crystal, symmetry, method, total magnetic moment per atom [μ_B/atom]
RbBiS2, "P21/c, no. 14", r2SCAN+rVV10, 0.00
Cs4Te2Se3S, "P21/m, no. 11", r2SCAN+rVV10, 0.00
CsSbS2, C2/c, r2SCAN+rVV10, 0.00
K3CuSi4, Ama2, DFT (r2SCAN), 0.00
RbNbO3, C2/m, DFT (r2SCAN), 0.00
CrB-type SrSi, -, DFT (r2SCAN), 0.00
PdSn4, "Ccce, no. 68", DFT (r2SCAN), 0.00
Hg4As2BrCl, "Pmma, no. 51", r2SCAN+rVV10, 0.00
Sc(CN2)F, "C2/m, no. 12", hybrid DFT (HSE06), 0.00
AgSnSb, P213, DFT (PBEsol), 0.00
Ca4GeS5, I4/mmm, hybrid DFT (HSE06), 0.00
Li3B7O12, "P-1, no. 2", DFT (r2SCAN), 0.00
ScHfAsTe2, "R3m, no. 160", r2SCAN+rVV10, 0.00
NaAsS2, "C2/c, no. 15", DFT (PBEsol), 0.00
Sr2NbN3, "C2/c, no. 15", r2SCAN+rVV10, 0.00
RbAu5P2, I4/mmm, DFT (r2SCAN), 0.00
LiMgHgCd, "F-43m, no. 216", DFT (r2SCAN), 0.00
RbBr3, "R-3m, no. 166", DFT (r2SCAN), 0.00
BaCaNb4O8, "P-1, no. 2", DFT (r2SCAN), 0.00
Si2CN2H2, "Cmc21, no. 36", DFT (r2SCAN), 0.00
Ag4P2S7, C2/c, hybrid DFT (HSE06), 0.00
BeMoSe2S, P3m1, HSE06+D3, 0.00
L12 Pt3Pb, Pm-3m, DFT (r2SCAN), 0.00
Zn2Pt3O8, "P63mc, no. 186", DFT (r2SCAN), 0.00
NaLi2AsS4, Pna21, DFT (r2SCAN), 0.00
BiAuS2, "R-3m, no. 166", r2SCAN+D4, 0.00
BSeS, "Aea2, no. 41", DFT (r2SCAN), 0.00
Sc2B3H, "Cmcm, no. 63", DFT (r2SCAN), 0.00
CsCl-type KH, Pm-3m, rev-vdW-DF2, 0.00
zinc-blende InP, F-43m, hybrid DFT (HSE06), 0.00
NaSr4Nb3O12, "R-3, no. 148", DFT (r2SCAN), 0.00
Ti4SnN3, "P63/mmc, no. 194", DFT (r2SCAN), 0.00